crystal & case & method & remark & result \\
\hline
gaseous InMe3(NHMe2) & name: (dimethylamine)trimethylindium & PBE0-D3(BJ)//ωB97X-D3(BJ) & not checked against measurements; the ion is at best metastable; a dipole-bound anion wouldn't show in this basis & adiabatic electron affinity (the anion is in loosely held pieces) -0.27 eV \\
gaseous CF2Cl & name: chlorodifluoromethyl radical & r2SCAN-D4//ωB97X-D3(BJ) & this method's mean absolute error is over its lab check's limit & adiabatic electron affinity 1.88 eV \\
gaseous IrH(CO) & name: carbonylhydridoiridium & PBE0-D3(BJ)//ωB97X-D3(BJ) & not checked against measurements; includes a large, rough spin-orbit shift & adiabatic electron affinity 1.99 eV \\
gaseous C2H3Cl & name: chloroethylene & PBE0-D3(BJ)//ωB97X-D3(BJ) & not checked against measurements; the ion is at best metastable & adiabatic electron affinity (the anion is in loosely held pieces) -0.13 eV \\
gaseous RuH3 & name: ruthenium trihydride & PBE0-D3(BJ)//ωB97X-D3(BJ) & not checked against measurements; a ground state's spin is unsure & adiabatic electron affinity 0.93 eV; anion vertical detachment energy 0.92 eV \\
gaseous BS & name: boron monosulfide & ωB97M-V//ωB97X-D3(BJ) & - & adiabatic electron affinity 2.41 eV \\
gaseous TeCl & name: tellurium monochloride & B2GP-PLYP-D3(BJ)//ωB97X-D3(BJ) & - & adiabatic electron affinity 2.27 eV \\
gaseous PH2F & name: fluorophosphine & B2GP-PLYP-D3(BJ)//ωB97X-D3(BJ) & not checked against measurements; the ion is at best metastable & adiabatic electron affinity -0.46 eV; anion vertical detachment energy 0.72 eV \\